{"compound": "C13H8Cl4N2", "space_group": "No. 2", "method": "r2SCAN+rVV10", "mean Bader charge (C) [e]": 0.19, "mean Bader charge (H) [e]": 0.14, "mean Bader charge (N) [e]": -1.35, "mean Bader charge (Cl) [e]": -0.24}
{"compound": "Tb2O2S", "space_group": "P-3m1", "method": "r2SCAN", "mean Bader charge (Tb) [e]": 2.11, "mean Bader charge (O) [e]": -1.41, "mean Bader charge (S) [e]": -1.40}
{"compound": "Sc2SbP", "space_group": "No. 194", "method": "r2SCAN", "mean Bader charge (Sc) [e]": 1.64, "mean Bader charge (Sb) [e]": -1.45, "mean Bader charge (P) [e]": -1.83}
{"compound": "KEuMnO3", "space_group": "Cmcm", "method": "r2SCAN+U", "mean Bader charge (K) [e]": 0.85, "mean Bader charge (Eu) [e]": 1.92, "mean Bader charge (Mn) [e]": 1.37, "mean Bader charge (O) [e]": -1.38}
{"compound": "Cs5Am2S4AtCl8", "space_group": "No. 71", "method": "r2SCAN+rVV10", "mean Bader charge (Cs) [e]": 0.85, "mean Bader charge (Am) [e]": 1.93, "mean Bader charge (S) [e]": -0.38, "mean Bader charge (At) [e]": -0.75, "mean Bader charge (Cl) [e]": -0.73}
{"compound": "RhHfTe4", "space_group": "P2/m", "method": "r2SCAN+rVV10", "mean Bader charge (Rh) [e]": -0.13, "mean Bader charge (Hf) [e]": 1.76, "mean Bader charge (Te) [e]": -0.41}
{"compound": "MgPdP", "space_group": "No. 189", "method": "r2SCAN", "mean Bader charge (Mg) [e]": 1.67, "mean Bader charge (Pd) [e]": -0.48, "mean Bader charge (P) [e]": -1.19}
{"compound": "Na3Pb2US6", "space_group": "No. 12", "method": "r2SCAN", "mean Bader charge (Na) [e]": 0.87, "mean Bader charge (Pb) [e]": 1.07, "mean Bader charge (U) [e]": 2.18, "mean Bader charge (S) [e]": -1.16}
{"compound": "Rb3Dy3TeS8", "space_group": "R-3m", "method": "r2SCAN+rVV10", "mean Bader charge (Rb) [e]": 0.81, "mean Bader charge (Dy) [e]": 1.96, "mean Bader charge (Te) [e]": 1.29, "mean Bader charge (S) [e]": -1.20}
{"compound": "CaTaB4", "space_group": "No. 191", "method": "r2SCAN", "mean Bader charge (Ca) [e]": 1.21, "mean Bader charge (Ta) [e]": 1.64, "mean Bader charge (B) [e]": -0.71}
{"compound": "LaVF5", "space_group": "No. 15", "method": "r2SCAN+U", "mean Bader charge (La) [e]": 2.38, "mean Bader charge (V) [e]": 1.64, "mean Bader charge (F) [e]": -0.80}
{"compound": "Ca6Co2Sn7", "space_group": "No. 12", "method": "r2SCAN", "mean Bader charge (Ca) [e]": 1.37, "mean Bader charge (Co) [e]": -0.38, "mean Bader charge (Sn) [e]": -1.06}
{"compound": "ZrTi6Bi6", "space_group": "No. 191", "method": "r2SCAN", "mean Bader charge (Zr) [e]": 1.27, "mean Bader charge (Ti) [e]": 0.85, "mean Bader charge (Bi) [e]": -1.06}
{"compound": "Ti3NbRh2", "space_group": "No. 123", "method": "r2SCAN", "mean Bader charge (Ti) [e]": 1.22, "mean Bader charge (Nb) [e]": -0.65, "mean Bader charge (Rh) [e]": -1.51}
{"compound": "C28H16Cu2FeN12", "space_group": "P-1", "method": "r2SCAN+rVV10", "mean Bader charge (Fe) [e]": 1.41, "mean Bader charge (Cu) [e]": 0.67, "mean Bader charge (C) [e]": 0.41, "mean Bader charge (N) [e]": -1.34, "mean Bader charge (H) [e]": 0.12}
{"compound": "CsTlHI3", "space_group": "No. 63", "method": "r2SCAN+rVV10", "mean Bader charge (Cs) [e]": 0.82, "mean Bader charge (Tl) [e]": 0.60, "mean Bader charge (H) [e]": 0.10, "mean Bader charge (I) [e]": -0.51}
{"compound": "EuCd2As2", "space_group": "No. 164", "method": "r2SCAN+rVV10", "mean Bader charge (Eu) [e]": 1.38, "mean Bader charge (Cd) [e]": 0.48, "mean Bader charge (As) [e]": -1.17}
{"compound": "CdGeO3", "space_group": "No. 15", "method": "r2SCAN", "mean Bader charge (Cd) [e]": 1.38, "mean Bader charge (Ge) [e]": 2.45, "mean Bader charge (O) [e]": -1.28}
{"compound": "ScOI", "space_group": "No. 12", "method": "r2SCAN+rVV10", "mean Bader charge (Sc) [e]": 2.02, "mean Bader charge (O) [e]": -1.36, "mean Bader charge (I) [e]": -0.65}
{"compound": "Zr4Ni3Pt", "space_group": "No. 25", "method": "r2SCAN", "mean Bader charge (Zr) [e]": 1.54, "mean Bader charge (Ni) [e]": -1.40, "mean Bader charge (Pt) [e]": -1.97}
{"compound": "YSc5S6", "space_group": "No. 12", "method": "r2SCAN", "mean Bader charge (Y) [e]": 1.73, "mean Bader charge (Sc) [e]": 1.62, "mean Bader charge (S) [e]": -1.64}
{"compound": "TaVSi4", "space_group": "No. 3", "method": "r2SCAN", "mean Bader charge (Ta) [e]": 0.90, "mean Bader charge (V) [e]": 0.93, "mean Bader charge (Si) [e]": -0.46}
{"compound": "LaPtGaAl2", "space_group": "No. 107", "method": "r2SCAN", "mean Bader charge (La) [e]": 1.52, "mean Bader charge (Pt) [e]": -3.13, "mean Bader charge (Ga) [e]": -1.27, "mean Bader charge (Al) [e]": 1.44}
{"compound": "ZrAgAl", "space_group": "No. 63", "method": "r2SCAN", "mean Bader charge (Zr) [e]": 1.16, "mean Bader charge (Ag) [e]": -0.72, "mean Bader charge (Al) [e]": -0.44}